DFT results

amorphous multicomponent oxide with In, Ga and Zn cations in a mole ratio of 2:1:1, O atom (bonded to 1 In, 1 Ga and 2 Zn; 2.95 Å from the defect) at an O vacancy holding one H (charge -1; as H on metal; the missing O was bonded to 1 Ga and 2 Zn; nearest metals Zn at 1.6 Å, Ga at 1.6 Å, Zn at 2.2 Å, Zn at 2.6 Å and In at 3.3 Å) / LAK on r2SCAN geometries (remark: such values missed their lab check; a learned potential made the glass; the structure isn't a minimum in HSE06; it may ionize in a larger cell; metals trap two of the electrons, and in HSE06 such forms are almost never as stable as charge +1) / quadrupole coupling C_Q of ¹⁷O 2.44 MHz
amorphous multicomponent oxide with In, Ga and Zn cations in a mole ratio of 3:1:2, O atom (bonded to 1 In and 3 Zn; to 1 In and 4 Zn without the defect; 2.86 Å from the defect) at an O vacancy (charge 0; the missing O was bonded to 2 In, 1 Ga and 1 Zn; nearest metals In at 1.5 Å, In at 1.7 Å, Ga at 2.3 Å, Zn at 2.9 Å and Ga at 3.4 Å) / r2SCAN meta-GGA (remark: such values missed their lab check; a learned potential made the glass; includes a lasting rearrangement of the glass) / quadrupole coupling C_Q of ¹⁷O -1.38 MHz / field-gradient asymmetry η 0.43
amorphous In-Ga oxide (In:Ga = 1:1), O atom (bonded to 4 In; 3.26 Å from the defect) at interstitial H (charge +1; as a hydroxyl; nearest metals Ga at 2.4 Å, In at 2.7 Å, Ga at 2.8 Å, In at 2.9 Å and In at 3.1 Å) / HSE06 on r2SCAN geometries (remark: such values missed their lab check; a learned potential made the glass; includes a lasting rearrangement of the glass) / quadrupole coupling C_Q of ¹⁷O 1.58 MHz
amorphous InGaZnO4 of low density (4.75 g/cm³), O atom (bonded to 1 Ga and 3 Zn; to 1 Ga and 2 Zn without the defect; 3.78 Å from the defect) at interstitial H (charge -1; as a hydroxyl; nearest metals Zn at 2.5 Å, In at 2.9 Å, Ga at 3.3 Å, Ga at 3.4 Å and Zn at 3.6 Å) / HSE06 on r2SCAN geometries (remark: such values missed their lab check; a learned potential made the glass; it may ionize in a larger cell; metals trap two of the electrons, and in HSE06 such forms are almost never as stable as charge +1) / quadrupole coupling C_Q of ¹⁷O -3.37 MHz
amorphous Ga-Zn-O with Ga:Zn = 1:2, O atom (bonded to 2 Ga and 1 Zn; to 2 Ga and 2 Zn without the defect; 3.30 Å from the defect) at an O vacancy (charge 0; the missing O was bonded to 1 Ga and 2 Zn; nearest metals Ga at 1.5 Å, Zn at 1.6 Å, Zn at 2.0 Å, Ga at 3.1 Å and Zn at 3.6 Å) / r2SCAN meta-GGA (remark: such values missed their lab check; a learned potential made the glass) / quadrupole coupling C_Q of ¹⁷O 4.37 MHz / field-gradient asymmetry η 0.15
amorphous multicomponent oxide with In, Ga and Zn cations in a mole ratio of 3:1:1, O atom (bonded to 3 In and 1 Ga at 1.88 to 2.47 Å), defect-free, quenched sample 1 / r2SCAN meta-GGA (remark: such values missed their lab check; a learned potential made the glass) / quadrupole coupling C_Q of ¹⁷O 3.13 MHz / field-gradient asymmetry η 0.40
amorphous multicomponent oxide with In, Ga and Zn cations in a mole ratio of 1:1:4, O atom (bonded to 1 In and 3 Zn; 2.28 Å from the defect) at interstitial H (charge +1; as a hydroxyl; nearest metals In at 2.5 Å, Zn at 2.5 Å, Zn at 2.5 Å, Zn at 2.7 Å and In at 2.8 Å) / LAK on r2SCAN geometries (remark: such values missed their lab check; a learned potential made the glass; includes a lasting rearrangement of the glass) / quadrupole coupling C_Q of ¹⁷O 3.14 MHz
amorphous multicomponent oxide with In, Ga and Zn cations in a mole ratio of 4:2:3, O atom (bonded to 1 In, 2 Ga and 1 Zn; 3.58 Å from the defect) at interstitial H (charge +1; as a hydroxyl; nearest metals Zn at 2.3 Å, Zn at 2.4 Å, Zn at 2.8 Å, In at 2.9 Å and Zn at 2.9 Å) / HSE06 on r2SCAN geometries (remark: such values missed their lab check; a learned potential made the glass; the sign means little, as η is near 1) / quadrupole coupling C_Q of ¹⁷O -2.37 MHz